Simulation summary

Calculations on MnB [I41/amd] with DFT (r2SCAN) yield a ΔHf of -0.46 eV/atom. Measurements on MnB (Pnma) find a formation enthalpy of -75.3 kJ/mol (298 K).
Calculations on Mn3GeO8 [Cmmm] with hybrid DFT (HSE06) yield a ΔHf of -1.64 eV/atom.
With DFT (r2SCAN), we obtain for Cu3AgP8 [P2_1] a ΔHf of -0.13 eV/atom.
With DFT (r2SCAN), we obtain for B4C [Cm] a ΔHf of -0.13 eV/atom. Measurements on B4C (R-3m) find a formation enthalpy of -71 kJ/mol (298 K).
With r2SCAN+rVV10, we obtain for K2AgVSe4 [Fddd] a ΔHf of -0.95 eV/atom.
With DFT (r2SCAN), we obtain for chalcopyrite CuFeSe2 a ΔHf of -0.36 eV/atom.
Calculations on SmMoO3 [R-3] with r2SCAN+U yield a ΔHf of -2.81 eV/atom.
With DFT (r2SCAN), we obtain for Hf2TiIr3Bi2Sb [I-4m2] a ΔHf of -0.77 eV/atom.
Calculations on LaRh2Be3 [P6/mmm] with DFT (LDA) yield a ΔHf of -0.41 eV/atom.
Calculations on PdAl2O4 [I-42d] with DFT (r2SCAN) yield a ΔHf of -2.35 eV/atom.
With hybrid DFT (HSE06), we obtain for Nb3O7F [Cm] a ΔHf of -2.78 eV/atom.
Calculations on TlTaW2Te6 [P-62m] with r2SCAN+rVV10 yield a ΔHf of -0.17 eV/atom.
Calculations on Pt2Au4Ga [Cmmm] with DFT (r2SCAN) yield a ΔHf of -0.18 eV/atom.
Calculations on Cd3In4Al [I4/mmm] with r2SCAN+rVV10 yield a ΔHf of 0.09 eV/atom.
With DFT (r2SCAN), we obtain for ZrNb3 [Fm-3m] a ΔHf of 0.09 eV/atom.
Calculations on AlSi2ON3 [P6_3/m] with DFT (r2SCAN) yield a ΔHf of -1.77 eV/atom.
With r2SCAN+U, we obtain for Ta2VO6 [P42/mnm] a ΔHf of -3.03 eV/atom.
Calculations on β-BeI2 with HSE06+D3 yield a ΔHf of -0.62 eV/atom. Experiment gives BeI2 (phase not stated) a formation enthalpy of -192.5 kJ/mol (298.15 K).
Calculations on LiGa6Si [Cmc21] with r2SCAN+rVV10 yield a ΔHf of -0.10 eV/atom.
With r2SCAN+rVV10, we obtain for PtSn3Se4S4 [P-3m1] a ΔHf of -0.47 eV/atom.
With DFT (r2SCAN), we obtain for Ga [C2/c] a ΔHf of 0.08 eV/atom.
Calculations on YAuPb [F-43m] with r2SCAN+rVV10 yield a ΔHf of -0.81 eV/atom.
Calculations on D019 Ti3In [P63/mmc] with DFT (r2SCAN) yield a ΔHf of -0.18 eV/atom.
Calculations on LiNO3 [R-3c] with DFT (r2SCAN) yield a ΔHf of -1.03 eV/atom. When LiNO3 (R-3c) is measured, the formation enthalpy is -483.1 kJ/mol (298 K).
With r2SCAN+rVV10, we obtain for NF3 [I-43m] a ΔHf of -0.56 eV/atom.
With DFT (r2SCAN), we obtain for TiFeCo2 [Fm-3m] a ΔHf of -0.31 eV/atom.
Calculations on Tl2PdAs2Se5 [P-1] with r2SCAN+rVV10 yield a ΔHf of -0.26 eV/atom.
With r2SCAN+rVV10, we obtain for Sr2HfTe4 [Pbam] a ΔHf of -1.50 eV/atom.
Calculations on La8Sn4O3 [P4mm] with DFT (r2SCAN) yield a ΔHf of -1.81 eV/atom.
Calculations on MgMo2O5 [Cmcm] with r2SCAN+U yield a ΔHf of -2.21 eV/atom.
Calculations on Pa2Si2O9 [Pmmn] with DFT (r2SCAN) yield a ΔHf of -3.45 eV/atom.
With r2SCAN+rVV10, we obtain for Sc5SiTe5 [C2/m] a ΔHf of -1.31 eV/atom.